Calculated properties

Crystal	Case	Method	Remark	Result
hydroxylated α-cristobalite SiO2(101) (single silanols, 4.9 OH/nm²)	C atom (in C6H17HfN2O; bonded to 3 H and N; 3.9 Å above the adsorbate-free surface's top heavy atom) of the adsorbed product of the step O-Hf(NEtMe)3* + H2O → O-Hf(NEtMe)2(OH)* + HNEtMe (earlier: Hf(NEtMe)4 binds at O-H and loses NEtMe as HNEtMe), areal coverage of 0.61 per square nanometer	HSE06 ΔSCF on r2SCAN+rVV10 geometries	its lab check passed, but had no case like this; the product may have lower forms	carbon 1s ionisation energy referred to the adsorbate-free surface's vacuum level after calibration against a single measured line 290.64 eV
clean Ru(0001) surface	C atom (bonded to 3 H and C; one of 2 alike) of intact adsorbed AlMe2(OiPr), areal coverage of 0.99 per square nanometer	RPBE ΔSCF on r2SCAN+rVV10 geometries	its lab check passed, but had no case like this; at best metastable, as a reacted form is lower	C 1s BE (vs. E_F, one-point calibration to experiment) 284.78 eV